DFT results

r2SCAN meta-GGA gives K4Nb12O19 [I4/mmm] a density of 5.54 g/cm^3, an energy relative to competing phases of 24 meV/atom, a cohesive energy of the solid of 6.30 eV/atom and a N(EF) of 0.26 per eV per atom.
r2SCAN meta-GGA gives TlY2BiO7 [C2] a density of 7.51 g/cm^3 and a cohesive energy of the solid of 5.19 eV/atom.
r2SCAN meta-GGA gives PdAu [I41/amd, no. 141] a density of 15.57 g/cm^3, an energy relative to competing phases of -11 meV/atom, a cohesive energy of the solid of 3.87 eV/atom and a N(EF) of 0.34 per eV per atom.
DFT (PBEsol) predicts that CeAl4 [I4/mmm, no. 139] has a density of 4.15 g/cm^3, an energy relative to competing phases of 55 meV/atom and a N(EF) of 1.35 per eV per atom. Measurements on CeAl4 (I4/mmm) find a density of 4.253 g/cm³ (tetragonal, X-ray density).
r2SCAN meta-GGA predicts that LaThSe2 [R-3m] has a density of 8.06 g/cm^3, an energy relative to competing phases of 11 meV/atom, a cohesive energy of the solid of 5.71 eV/atom and a N(EF) of 0.68 per eV per atom.
r2SCAN meta-GGA gives Si3As2H6 [I-43m, no. 217] a density of 1.91 g/cm^3, an energy relative to competing phases of 24 meV/atom and a cohesive energy of the solid of 3.09 eV/atom.
r2SCAN meta-GGA predicts that Li2ZnSiS4 [Pc] has a density of 2.52 g/cm^3, an energy relative to competing phases of -26 meV/atom and a cohesive energy of the solid of 3.81 eV/atom.
r2SCAN meta-GGA predicts that K2Hf(AsO4)2 [P-3, no. 147] has a density of 3.98 g/cm^3, an energy relative to competing phases of -7 meV/atom and a cohesive energy of the solid of 5.01 eV/atom.
r2SCAN+U gives monoclinic lanthanum nickel manganite a density of 6.93 g/cm^3 and an energy relative to competing phases of -49 meV/atom.
r2SCAN meta-GGA gives AcRhO3 [Pnma] a density of 9.56 g/cm^3, an energy relative to competing phases of -81 meV/atom and a cohesive energy of the solid of 5.84 eV/atom.
r2SCAN meta-GGA predicts that TaMnIr2 [P4/mmm, no. 123] has a density of 17.18 g/cm^3, an energy relative to competing phases of 58 meV/atom, a cohesive energy of the solid of 6.90 eV/atom and a N(EF) of 0.69 per eV per atom.
r2SCAN meta-GGA predicts that Ba3Hf5O13 [Pmma, no. 51] has a density of 8.36 g/cm^3 and a cohesive energy of the solid of 7.21 eV/atom.
r2SCAN meta-GGA gives Ta2Ge2C [P63/mmc, no. 194] a density of 11.18 g/cm^3, an energy relative to competing phases of 122 meV/atom, a cohesive energy of the solid of 6.56 eV/atom and a N(EF) of 0.43 per eV per atom.
DFT (PBEsol) predicts that microcline KAlSi3O8 has a density of 2.53 g/cm^3 and an energy relative to competing phases of -16 meV/atom. Experimentally, it has a density of 2.55 g/cm³ (microcline, specific gravity).
r2SCAN meta-GGA gives CsCuZrSe2S [Cmcm, no. 63] a density of 5.12 g/cm^3 and a cohesive energy of the solid of 4.44 eV/atom.
r2SCAN meta-GGA gives Sc2Fe3Al [R-3m, no. 166] a density of 5.14 g/cm^3, an energy relative to competing phases of 14 meV/atom, a cohesive energy of the solid of 4.53 eV/atom and a N(EF) of 0.61 per eV per atom.